MgBe2As2 (P-3m1, no. 164) / diffusion Monte Carlo on cohesion (with LDA's fixed nodes, against r2SCAN) / correction by diffusion Monte Carlo to the cohesive energy: -0.21 eV per atom
BeSeO4 (I-4, no. 82) / diffusion Monte Carlo on cohesion (with LDA's fixed nodes, against r2SCAN) / correction by diffusion Monte Carlo to the cohesive energy: -0.09 eV per atom
HCl (Cmc2_1, no. 36) / diffusion Monte Carlo on cohesion (with LDA's fixed nodes, against r2SCAN+rVV10) / correction by diffusion Monte Carlo to the cohesive energy: -0.03 eV per atom
KClF2 (I4/mcm, no. 140) / diffusion Monte Carlo on cohesion (with LDA's fixed nodes, against r2SCAN+rVV10) / correction by diffusion Monte Carlo to the cohesive energy: -0.23 eV per atom
beta-SbO2 / diffusion Monte Carlo on cohesion (with LDA's fixed nodes, against r2SCAN+rVV10) / correction by diffusion Monte Carlo to the cohesive energy: -0.09 eV per atom
CaHBr (P4/nmm) / diffusion Monte Carlo on cohesion (with LDA's fixed nodes, against r2SCAN+rVV10) / correction by diffusion Monte Carlo to the cohesive energy: -0.12 eV per atom
Be3As2 (P4_2/nmc, no. 137) / diffusion Monte Carlo on cohesion (with LDA's fixed nodes, against r2SCAN+rVV10) / correction by diffusion Monte Carlo to the cohesive energy: -0.40 eV per atom
cubic BaZrO3 (Pm-3m, no. 221) / diffusion Monte Carlo on cohesion (with LDA's fixed nodes, against r2SCAN) / correction by diffusion Monte Carlo to the cohesive energy: 0.06 eV per atom
BaAl2O(BO3)2 (R32) / diffusion Monte Carlo on cohesion (with LDA's fixed nodes, against r2SCAN) / correction by diffusion Monte Carlo to the cohesive energy: -0.07 eV per atom
Be10Al2C5N2 (R3m, no. 160) / diffusion Monte Carlo on cohesion (with LDA's fixed nodes, against r2SCAN) / correction by diffusion Monte Carlo to the cohesive energy: -0.22 eV per atom
Sc2SeS2 (Immm, no. 71) / diffusion Monte Carlo on cohesion (with LDA's fixed nodes, against r2SCAN) / correction by diffusion Monte Carlo to the cohesive energy: -0.12 eV per atom
Sc2CCl2 (R-3m, no. 166) / diffusion Monte Carlo on cohesion (with LDA's fixed nodes, against r2SCAN+rVV10) / correction by diffusion Monte Carlo to the cohesive energy: -0.23 eV per atom
CsBr3 (I4/mcm, no. 140) / diffusion Monte Carlo on cohesion (with LDA's fixed nodes, against r2SCAN+rVV10) / correction by diffusion Monte Carlo to the cohesive energy: -0.14 eV per atom
anti-K2NiF4-type Ca4As2O / diffusion Monte Carlo on cohesion (with LDA's fixed nodes, against r2SCAN) / correction by diffusion Monte Carlo to the cohesive energy: -0.20 eV per atom
ClF5 (Cmc2_1, no. 36) / diffusion Monte Carlo on cohesion (with LDA's fixed nodes, against r2SCAN+rVV10) / correction by diffusion Monte Carlo to the cohesive energy: -0.32 eV per atom
beta-Mg3As2 (P-3m1) / diffusion Monte Carlo on cohesion (with LDA's fixed nodes, against r2SCAN+rVV10) / correction by diffusion Monte Carlo to the cohesive energy: -0.28 eV per atom
IOF3 (Cm, no. 8) / diffusion Monte Carlo on cohesion (with LDA's fixed nodes, against r2SCAN+rVV10) / correction by diffusion Monte Carlo to the cohesive energy: -0.23 eV per atom
NaMgSCl7 (R3, no. 146) / diffusion Monte Carlo on cohesion (with LDA's fixed nodes, against r2SCAN) / correction by diffusion Monte Carlo to the cohesive energy: -0.03 eV per atom
BeTe (F-43m, no. 216) / diffusion Monte Carlo on cohesion (with LDA's fixed nodes, against r2SCAN) / correction by diffusion Monte Carlo to the cohesive energy: -0.09 eV per atom
calcite-type AlBO3 (R-3c) / diffusion Monte Carlo on cohesion (with LDA's fixed nodes, against r2SCAN) / correction by diffusion Monte Carlo to the cohesive energy: -0.01 eV per atom
α-TeO2 (P4_12_12, no. 92) / diffusion Monte Carlo on cohesion (with LDA's fixed nodes, against r2SCAN+rVV10) / correction by diffusion Monte Carlo to the cohesive energy: -0.35 eV per atom
low-cristobalite AlPO4 (C222_1, no. 20) / diffusion Monte Carlo on cohesion (with LDA's fixed nodes, against r2SCAN) / correction by diffusion Monte Carlo to the cohesive energy: -0.02 eV per atom
Sc2S3 (Immm) / diffusion Monte Carlo on cohesion (with LDA's fixed nodes, against r2SCAN+rVV10) / correction by diffusion Monte Carlo to the cohesive energy: -0.32 eV per atom
MgBe3S4 (I-42m, no. 121) / diffusion Monte Carlo on cohesion (with LDA's fixed nodes, against r2SCAN+rVV10) / correction by diffusion Monte Carlo to the cohesive energy: -0.26 eV per atom
anti-Ruddlesden-Popper Ca4Sb2O (I4/mmm, no. 139) / diffusion Monte Carlo on cohesion (with LDA's fixed nodes, against r2SCAN+rVV10) / correction by diffusion Monte Carlo to the cohesive energy: -0.35 eV per atom
CaMg2N2 (P-3m1, no. 164) / diffusion Monte Carlo on cohesion (with LDA's fixed nodes, against r2SCAN) / correction by diffusion Monte Carlo to the cohesive energy: -0.13 eV per atom
B4C (Cm) / diffusion Monte Carlo on cohesion (with LDA's fixed nodes, against r2SCAN+rVV10) / correction by diffusion Monte Carlo to the cohesive energy: -0.25 eV per atom
BeSi4As2 (I4_1/amd, no. 141) / diffusion Monte Carlo on cohesion (with LDA's fixed nodes, against r2SCAN) / correction by diffusion Monte Carlo to the cohesive energy: -0.06 eV per atom
Mg3SbN (Pm-3m) / diffusion Monte Carlo on cohesion (with LDA's fixed nodes, against r2SCAN) / correction by diffusion Monte Carlo to the cohesive energy: -0.11 eV per atom
Rb3Y4Sb3S12 (P-1, no. 2) / diffusion Monte Carlo on cohesion (with LDA's fixed nodes, against r2SCAN+rVV10) / correction by diffusion Monte Carlo to the cohesive energy: -0.12 eV per atom
Ca2Al2O5 (Ima2) / diffusion Monte Carlo on cohesion (with LDA's fixed nodes, against r2SCAN) / correction by diffusion Monte Carlo to the cohesive energy: -0.07 eV per atom
Ruddlesden-Popper Ba2ZrO4 (I4/mmm) / diffusion Monte Carlo on cohesion (with LDA's fixed nodes, against r2SCAN) / correction by diffusion Monte Carlo to the cohesive energy: 0.01 eV per atom